Calculated properties

Formula, Space group, Theory, Result
LiSbPo2, "C2/c, No. 15", r2SCAN+rVV10, partial DOS of Sb 5s states at EF per eV and Sb atom 0.045; partial DOS of Sb 5p states at EF per eV and Sb atom 0.083; partial DOS of Po 6p states at EF per eV and Po atom 0.17
Ti2AgN, "Cmcm, No. 63", r2SCAN meta-GGA, unscreened free-electron (Drude) plasma energy 2.70 eV; lowest of the three principal unscreened plasma energies 1.95 eV; lowest plasmon energy 12.39 eV; Q_LSP (−ε′/ε″) at 633 nm 0.13; absorptance averaged over the solar spectrum in the opaque limit 42 %; light transmittance τv of a 10 nm layer 26 %